We ran r2SCAN on CsRbCaClI3 (space group Imm2) and found that its mean distance from Rb to its 9 nearest neighbours is 3.995 Å. We ran r2SCAN on KRbLi2Cd2O4 (space group Cm) and found that its mean distance from Rb to its 9 nearest neighbours is 2.899 Å and its mean distance from K to its 9 nearest neighbours is 2.889 Å.